DFT results

ZrTi2Sn2Se10 (space group C2/m), 2D sheet, 1L | LDA (remark: doubtful: it includes the strain energy of another functional's geometry) | E_f -0.77 eV/atom
spinel Mg2GeO4 | r²SCAN | E_f -2.62 eV/atom
LiBaSr3Bi3O12 (space group R-3m) | r²SCAN | E_f -1.98 eV/atom
Se3S5 (space group P1) | PBEsol+D3 (remark: doubtful: it includes the strain energy of another functional's geometry) | E_f 0.01 eV/atom
SrRh2Sn2 (space group I4/mmm) | LDA (remark: doubtful: it includes the strain energy of another functional's geometry) | E_f -0.59 eV/atom
Cu2CdO4 (space group Fd-3m) | LDA (remark: doubtful: it includes the strain energy of another functional's geometry) | E_f -0.89 eV/atom
MnSbTe (space group P21/c) | r²SCAN (remark: doubtful: it includes the strain energy of another functional's geometry) | E_f -0.04 eV/atom
NbWSi2C4 (space group P3m1) | r²SCAN | E_f 0.05 eV/atom
TaPd2Cu (space group I4/mmm) | PET-OMAD-S (machine-learned potential) | E_f -0.35 eV/atom
FePt2Au (space group R-3m) | PET-OMat-S (machine-learned potential) | E_f -0.11 eV/atom
CaY2As2 (space group P4/mbm) | optB88-vdW (remark: doubtful: it includes the strain energy of another functional's geometry) | E_f -1.28 eV/atom
MoMn2Ga (space group P4/mmm) | PBEsol | E_f -0.06 eV/atom
MgHgZnCdS4 (space group Cm) | MS-B86bl | E_f -0.69 eV/atom
U4Ir4GaSn (space group P4/m) | LDA (remark: doubtful: it includes the strain energy of another functional's geometry) | E_f -0.37 eV/atom
Td-WTe2 | rVV10 | E_f -0.01 eV/atom [experiment: formation enthalpy -38 kJ/mol (single crystal, 298.15 K, fluorine combustion calorimetry)]
WInO4 (space group Pmmm) | r²SCAN | E_f -1.92 eV/atom